GGA-PBE run on YScAlN3 (space group P3m1, #156) finished: cell volume per atom = 11.6 A^3/atom